[r2SCAN+rVV10] free-standing (112) slab of tetragonal (P42/nmc) Hf0.5Zr0.5O2 with 8 cation layers, hkl for a 3.6 × 3.6 × 5.2 Å cell, Hf/Zr planes alternating, +3 O (peroxide) per face per 37 Å² (remark: not checked against measurements; it may have no barrier to the lower form; only metastable): average nearest-neighbour bond length in cation plane 7 starting from the higher-vacuum-level face = 2.121 angstrom, average nearest-neighbour bond length in cation plane 8 starting from the higher-vacuum-level face = 2.140 angstrom
[r2SCAN+rVV10] free-standing (001) slab of polar orthorhombic (Pca21) HfO2 with 12 cation layers, polar axis: c, supercell: 1×2, negative-to-positive face transfer: 1 O²⁻ per 52 Å² (remark: not checked against measurements): avg. bond length (cation layer no. 7 from the +P surface) = 2.132 angstrom, avg. bond length (cation layer no. 8 from the +P surface) = 2.131 angstrom, avg. bond length (cation layer no. 9 from the +P surface) = 2.131 angstrom, avg. bond length (cation layer no. 10 from the +P surface) = 2.129 angstrom, avg. bond length (cation layer no. 11 from the +P surface) = 2.124 angstrom, avg. bond length (cation layer no. 12 from the +P surface) = 2.039 angstrom
[r2SCAN+rVV10] free-standing (011) slab of polar orthorhombic (Pca21) ZrO2 with 8 cation layers, biaxially strained by -1.5%, bare surfaces, polar axis [001], surface polarity assigned as cut (remark: not checked against measurements; the film left that phase as it relaxed, and what it became depends on the search): avg. bond length (cation layer no. 7 from the +P surface) = 2.140 angstrom, avg. bond length (cation layer no. 8 from the +P surface) = 2.112 angstrom